DFT results

SiH2CH3 adsorbed on Ru/Si-terminated CsCl-type RuSi(110) precovered with 16.5 Ru per nm² (surface cell area 0.97 nm²) was studied in rev-vdW-DF2 (remark: this method missed its lab check on clean surfaces; the program warned about an electronic state), where its formation energy E_f with respect to gaseous CH4, SiH4 and H2 equals -2.05 eV and its change in adsorption energy relative to the clean surface (positive = weaker binding) equals -0.89 eV. Within r²SCAN, a Ga-site vacancy close to the HfO2/GaN(0001) interface (6.1 Å inside GaN from interface 1 (GaN Ga face (0001) against HfO2), bonded to 4 N, E_F at the top of the GaN valence band, μ_Ga = μ(α-Ga)) (remark: one site in one model; not converged with the cell's size; an unsure charge correction; not checked against measurements) is found to have an E_f (q = -2) of 9.51 eV and an E_f (q = -3) of 10.68 eV. Within optB88-vdW//rev-vdW-DF2, SiHI2_ad on the Si termination of tetragonal WSi2(112) already bearing Br adatoms at an areal density of 6.4 nm⁻² (surface cell area 1.24 nm²) (remark: the same calculation in rev-vdW-DF2 missed its lab check on clean surfaces; the surface itself rearranges; the layer rearranges into a higher form than its reference, and a lower one may exist; the layer has a lower arrangement that the search missed) is found to have a formation energy E_f with respect to gaseous HI, SiH4 and H2 of -1.67 eV. interstitial O near the interface of amorphous Al2O3 on amorphous SiO2 (4.7 Å into the amorphous Al2O3 from interface 1, bonded to 2 Al + 1 O at charge +1, bonded to 3 Al at charge -2, Fermi level at the VBM of amorphous Al2O3, against O2 molecules) was studied in HISS (remark: one site in one model; includes a wider rearrangement of the stack; not converged with the cell's size; not checked against measurements), where its E_f (q = -1) equals 3.50 eV. Within RPBE//rev-vdW-DF2, Ti(N(CH3)2)3Cp adsorbed on Si-terminated C54-TiSi2(111) precovered with 13.2 H per nm² (surface cell area 1.82 nm²) (remark: the same calculation in rev-vdW-DF2 missed its lab check on clean surfaces; the search may have missed a lower arrangement of the layer; may include a further rebuilding of the surface) is found to have a formation energy relative to gas-phase Ti(N(CH3)2)3Cp of 0.42 eV. Within RPBE//rev-vdW-DF2, CH3CCHC(CH2)O* on Al-terminated Ni2Al3(10-11) (remark: the same calculation in rev-vdW-DF2 missed its lab check) is found to have a formation energy E_f with respect to gaseous CH4, H2O and H2 of 5.15 eV. Within optB88-vdW//rev-vdW-DF2, CH3O adsorbed on Ru(10-15) precovered with 2.4 Me-amd per nm² (1.69 nm² cell, Me-amd: N,N'-dimethylacetamidinate) (remark: the same calculation in rev-vdW-DF2 missed its lab check on clean surfaces) is found to have a formation energy E_f with respect to gaseous CH4, H2O and H2 of 0.54 eV. oxygen vacancy near the SiO2/Si(111) interface (2.4 Å into a-SiO2 from interface 1, 2 Si neighbors (E_F = E_VBM of Si, μ set by O2 molecules)) was studied in HSE (remark: one site in one model; the carrier is trapped on other atoms nearby; its rebonding leaves an atom further out short of a bond; not checked against measurements), where its E_f (q = +1) equals 6.06 eV. Within r²SCAN, a single O vacancy near where HfO2 meets the In-terminated (001) face of InP (1.2 Å into the amorphous HfO2 from interface 1, the upper cation-terminated (001) face of InP against HfO2, at a site bonded to 2 Hf + 1 In, Fermi level at the VBM of InP, against O2 molecules) (remark: one site in one model; not checked against measurements) is found to have an E_f (q = +1) of 3.86 eV and an E_f (q = 0) of 4.54 eV. Within rev-vdW-DF2, SiH2Cl adsorbed on Ni-terminated δ-Ni2Si(100) (axes b < a < c) precovered with 2.9 CH2CHCH2 per nm² (1.05 nm² cell) (remark: this method missed its lab check on clean surfaces; the layer rearranges into a higher form than its reference, and a lower one may exist) is found to have a formation energy E_f with respect to gaseous SiH4, HCl and H2 of -2.02 eV and a change in adsorption energy relative to the clean surface (positive = weaker binding) of 0.68 eV. an O vacancy near the interface of amorphous ZrO2 on amorphous SiO2 (4.1 Å into the amorphous SiO2 from interface 2, at a site bonded to 2 Si, Fermi level at the VBM of amorphous ZrO2, against O2 molecules) was studied in HISS (remark: one site in one model; not converged with the cell's size; not checked against measurements), where its E_f (q = +2) equals 0.51 eV. Within HSE, a Ge vacancy near the interface of GeO2 on Ge(001) (0.9 Å into the Ge from interface 1, at a site bonded to 2 Ge + 2 O, Fermi level at the VBM of Ge, against Ge) (remark: one site in one model; includes a wider rearrangement of the stack; the carrier is trapped on other atoms nearby; not converged with the cell's size; not checked against measurements) is found to have an E_f (q = -1) of 2.33 eV. a Ge vacancy near the interface of HfO2/SiO2 on Si0.5Ge0.5(001) strained to Si (1.7 Å into the Si0.5Ge0.5 from interface 1, the upper (001) face of Si0.5Ge0.5 against SiO2, at a site bonded to 4 Si, Fermi level at the VBM of Si0.5Ge0.5, against Ge) was studied in HSE (remark: one site in one model; a nearby site is lower; a lower state of another sort isn't counted; includes a wider rearrangement of the stack; not converged with the cell's size; not checked against measurements), where its E_f (q = -2) equals 4.00 eV. Within RPBE//rev-vdW-DF2, Al(CH3)2 adsorbed on Al/Cu-terminated θ-CuAl2 (101) slab (remark: the same calculation in rev-vdW-DF2 missed its lab check) is found to have an energy of formation from Al(s), CH4(g) and H2(g) of 1.06 eV. AlH(CH3) on acac-precovered (2.5 nm⁻²) Al-terminated RuAl(100) (1.61 nm² cell, acac: acetylacetonate) was studied in RPBE//rev-vdW-DF2 (remark: the same calculation in rev-vdW-DF2 missed its lab check on clean surfaces), where its formation energy with respect to solid Al and gas-phase CH4 equals 0.15 eV. NiCl on Si-terminated NiSi2(111) with 6.1 I atoms per nm² preadsorbed (surface cell area 1.15 nm²) was studied in RPBE//rev-vdW-DF2 (remark: the same calculation in rev-vdW-DF2 missed its lab check on clean surfaces; an adsorbed state may be short-lived), where its energy of formation from Ni(s), HCl(g) and H2(g) equals -0.32 eV and its change in adsorption energy relative to the clean surface (positive = weaker binding) equals 0.83 eV.